Computed values

Calculations on Sr3SiO5 in P4/ncc with DD-r2SCANH with spin-orbit coupling yield a calculated bandgap energy of 7.21 eV.
Calculations on VNb3Gd12O28 in C2/m with HSE06 yield a calculated bandgap energy of 3.06 eV.
With r2SCAN, we obtain for RuCeB2(201) in Pnma a surface energy σ of 2.14 J m-2.
Calculations on Ga2Sr3O6 in R-3 with r2SCAN yield a V/N of 16.2 Å³ per atom.
Calculations on SnGaY2 in P21/m with r2SCAN+rVV10 yield a formation enthalpy of -0.85 eV/atom.
With r2SCAN, we obtain for the (104) surface of CaPt2AlSi in P4/nmm a surface energy σ of 1.22 J m-2.
Calculations on Ca2Ge in Pnma with r2SCAN+rVV10 yield a bulk elastic modulus of 39 GPa.
Calculations on HoCuSeS in P3m1 with r2SCAN+rVV10 yield a formation enthalpy of -1.52 eV/atom.
With the study of a defect in DD-RSH-CAM (on r2SCAN+rVV10's structures), we obtain for interstitial F in As16S17 in P1 a DD-RSH-CAM donor ionization energy of 1.95 eV, an acceptor charge transition level (CTL) of the defect above E_V in DD-RSH-CAM of 1.54 eV and a DD-RSH-CAM depth of the defect's deepest level from the nearer band edge of 1.48 eV.
With r2SCAN, we obtain for RaV2O6 in Pnma a calculated density of 5.47 g/cc, an energy above the lowest-energy combination of other phases of 46 meV per atom and an E_coh per atom of 5.87 eV/atom.
Calculations on CuLiCO3 in Ibca with HSE06 yield a calculated direct band gap of 4.25 eV.
Calculations on TlZnAsO4 in P21 with r2SCAN yield a V/N of 16.1 Å³ per atom.